Calculated properties

When aluminum-vacancy-assisted migration of aluminum-site platinum in fcc aluminum (path: the lowest for long-range travel) is calculated with DFT-PBEsol (remark: this method missed its lab check), the migration barrier at a hydrostatic volume change of -1.5% is 1.101 eV, the migration barrier at a hydrostatic volume change of +1.5% is 0.969 eV, the migration barrier at +2% biaxial strain in the (111) plane in the most favourable orientation is 0.923 eV, the migration barrier at -1% strain under uniaxial stress along [100] in the most favourable orientation is 1.063 eV and the migration barrier at +1% strain under uniaxial stress along [100] in the most favourable orientation is 1.017 eV.